r2SCAN+rVV10 gives the (11-20) face of intermetallic Sr3Ni3Ga4 in R3m, rhombohedral (15.4 Å film) an E_vac − EF of 3.02 eV.

vdW-DF3-opt1 gives intermetallic HfRuCoAl in Imm2, orthorhombic a calculated Eg of 0.00 eV.

r2SCAN predicts that zirconium monogermanide in Pnma, orthorhombic has a unit-cell parameter a of 7.102 angstrom, a b lattice parameter of 3.913 angstrom, a lattice parameter c of 5.412 angstrom, a crystal density of 7.235 g/cm3, an avg. NN distance rNN of 2.698 angstrom and a shortest nearest-neighbor distance of 2.649 angstrom.

r2SCAN+rVV10 predicts that a Cr-for-Ti substitution in TiAlN (titanium aluminum nitride) in I-4m2, tetragonal (1 in 10) (remark: doubtful: it includes the strain energy of another functional's geometry) has a substitution energy E_sub of 1.06 eV.

r2SCAN+rVV10+SOC gives a neutral Te vacancy defect (next to 3 Hf) in a sheet of Hf2PtSe4Te2 (27-atom cell, from the pure elements) (remark: doubtful: it includes the strain energy of another functional's geometry) an E_form of 2.13 eV.

r2SCAN gives Zn2ZrTi2SnO10 in Cm, monoclinic (remark: doubtful) a me* of 4.12 m_0.

HSE06 gives Cu2Al4AsPSe4 in C222 (remark: doubtful: it includes the strain energy of another functional's geometry) a formation energy of -0.76 eV atom⁻¹.

HISS predicts that a neutral Se vacancy defect (site 4 of 4) in Hf2ZrSnSe8 (hafnium zirconium tin selenide) in P2/m, monoclinic (24-atom cell) has a DOS near EF (about ±0.4 eV) of 0.244 states/eV per atom.

PBEsol+DMFT predicts that the (11-20) face of Ti2FeCoSb2 (titanium iron cobalt antimonide) in R3m, rhombohedral (6.2 Å film) has a highest long-lived on-site d-electron moment in the paramagnetic (PM) phase of 1.331 Bohr magnetons, a largest instantaneous d-electron local moment of 2.061 Bohr magnetons and an effective mass enhancement of 2.053.

r2SCAN gives a neutral Al vacancy defect (next to 2 As and 2 Sb) in Ga3Al3As2Sb4 in Pmm2, orthorhombic (24-atom cell) a calculated occupied-unoccupied gap of 0.000 eV.

HSE06 predicts that the (010) face of Sc2MnFeCGe2 in Cm, monoclinic (3.7 Å film) has a magnetic moment of 0.73 μB per atom.

PBEsol+DMFT predicts that Mg2RhNiSb2 in Ibam has a highest long-lived on-site d-electron moment in the paramagnetic (PM) phase of 0.119 Bohr magnetons, a largest instantaneous d-electron local moment of 1.083 Bohr magnetons and an effective mass enhancement of 1.223.

HSE06 predicts that AgTlO2 (silver thallium oxide) in R-3m, rhombohedral has an elastic stiffness coefficient c33 of 263.5 GPa, an elastic stiffness coefficient c44 of 8.11 GPa and a VRH Poisson's ratio of 0.404.

WC gives a neutral Ge-on-As antisite (site 4 of 4) in a sheet of GeAs2 (48-atom cell) (remark: doubtful: the moment doesn't fit the electron count, so bands are partly filled on this k-mesh) a total spin moment per cell of 0.500 Bohr magnetons and a largest single-site spin moment (m_max) of 0.065 Bohr magnetons.

PBEsol predicts that intermetallic CoPt8 in I4/mmm, tetragonal has a unit-cell parameter a of 8.241 angstrom, a lattice parameter c of 3.872 angstrom, a crystal density of 20.45 g/cm3, an avg. NN distance rNN of 2.697 angstrom and an average distance from Pt to its 12 nearest neighbors of 2.749 angstrom.

optB88-vdW gives a (11-20) thin film of V2IrC (vanadium iridium carbide) (about 7 Å thick (on the ordered crystal's own axes), with Ru for the outermost Ir) an E_vac − EF of 4.20 eV.

BEEF-vdW gives the (100) surface of CaMnRuSi2 in I-4m2 (4.0 Å film) a DOS near EF (about ±0.2 eV) of 0.595 states/eV per atom, a spin polarization near EF of 16.14 % and a largest single-site spin moment (m_max) of 3.610 Bohr magnetons.

MACE-MPA-0 (machine-learned potential) gives Ti3NbFe2 in P4/mmm a B0 of 166 GPa.

PET-OMat-S (machine-learned potential) gives the (110) face of intermetallic ZrTi2Mn in P4/mmm, tetragonal (8.5 Å film) a surface energy per unit area of 1.60 J/m^2.

HSE06 gives intermetallic TiWMn4 in F-43m, cubic a DOS near EF (about ±0.4 eV) of 0.791 states/eV per atom.

HISS predicts that a (001) thin film of Ti2NbGe6 (titanium niobium germanide) (about 14 Å thick ({0001} on the underlying hexagonal axes), with Zr for the outermost Ti) has an E_vac − EF of 3.54 eV.

SevenNet-0 (machine-learned potential) gives CaTlInPbBr6 in R3 a polycrystalline shear modulus in the Voigt-Reuss-Hill approximation of 4.31 GPa, a VRH-averaged elastic modulus E of 12.05 GPa, an elastic stiffness coefficient c11 of 32.47 GPa, an elastic stiffness coefficient c12 of 23.24 GPa, an elastic stiffness coefficient c13 of 17.14 GPa and an elastic stiffness coefficient c33 of 16.92 GPa.

HSE06 gives the (100) face of copper germanium sulfide in Imm2, orthorhombic (7.5 Å film) a VBM depth below vacuum of 5.86 eV.

r2SCAN+SOC predicts that a Zn-for-Pt substitution in intermetallic Y2Pt in Pnma, orthorhombic (1 in 8) has a DOS near EF (about ±0.4 eV) of 0.872 states/eV per atom.